- hcp Ru (P63/mmc), (10-10) top surface, current along [-12-10], single crystal with fully diffuse surfaces: r2SCAN + a Boltzmann size-effect model ρ_film (5 nm, 295 K) 11.1 μΩ-cm, ρ_film (10 nm, 295 K) 9.25 μΩ-cm, ρ_film (20 nm, 295 K) 8.12 μΩ-cm
- C49 HfSi2 (Cmcm), (001) top surface, current along [100], single crystal with fully diffuse surfaces: r2SCAN + a Boltzmann size-effect model (remark: not checked against measurements; its bulk resistivity comes from a calculation that missed its lab check) ρ_film (5 nm, 295 K) 40.1 μΩ-cm, ρ_film (10 nm, 295 K) 27.9 μΩ-cm, ρ_film (20 nm, 295 K) 21.0 μΩ-cm
- L12 Al₃Sc (Pm-3m, No. 221), monocrystalline with (110) top facet, current flow along [001], zero surface specularity: r2SCAN + a Boltzmann size-effect model (remark: not checked against measurements; its bulk resistivity comes from a calculation that missed its lab check) ρ_film (5 nm, 295 K) 21.4 μΩ-cm, ρ_film (10 nm, 295 K) 14.1 μΩ-cm, ρ_film (20 nm, 295 K) 10.1 μΩ-cm
- L12 HfIr₃, monocrystalline with (111) top facet, current flow along [10-1], zero surface specularity: r2SCAN + a Boltzmann size-effect model (remark: not checked against measurements; its bulk resistivity comes from a calculation that missed its lab check) ρ_film (5 nm, 295 K) 19.1 μΩ-cm, ρ_film (10 nm, 295 K) 15.0 μΩ-cm, ρ_film (20 nm, 295 K) 12.7 μΩ-cm